DFT results

crystal	space group	case	method	remark	result
Mg3 Ni1 O9 P2	C2/m, monoclinic	-	PBE+U	-	average volume per atom 11.4 Å³/atom
ordered Mg0.5Zn0.5Ag3	P4/mmm, tetragonal	-	PET-OMAD-S (machine-learned potential)	-	bulk elastic modulus 100 GPa
Al3 In2 N8 Y3	Cm, monoclinic	-	PW91	doubtful	directionally averaged hole effective mass (harmonic mean) 0.730 mₑ
C5 Nb1 Ta2 W2	R-3m, rhombohedral	under biaxial strain of +1.5% in the (0001) plane	DFT-PBEsol	-	strain perpendicular to the (0001) plane -1.177 %
In2Ga3Al3N8	Pm	-	PET-OMAD-S (machine-learned potential)	-	lowest optical phonon frequency at Γ (imaginary shown as negative) 78.60 1/cm
ordered Na0.5Li0.5Mn2S4	F-43m, cubic	-	DFT-PBEsol	-	unit cell dimension a 9.900 Å; mass density 3.465 g/cc; average nearest-neighbor distance 2.336 Å; min. Na–1NN distance 2.468 Å; distance from sodium to the furthest atom in its first coordination sphere 2.468 Å
Hg3 Sb4 Sc2	P-43m, cubic	P = 1 GPa	PET-MAD-S 1.6 (machine-learned potential)	-	average volume per atom 31.7 Å³/atom
Pd1 Pt1 Si2	P21/m, monoclinic	-1.2% [001] uniaxial strain	DFT-PBEsol	-	N(E) within ~0.2 eV of EF 0.236 states/eV per atom; energy relative to the unstrained structure 1.061 meV/atom; stress along the uniaxial loading direction (positive for tension) -1.995 GPa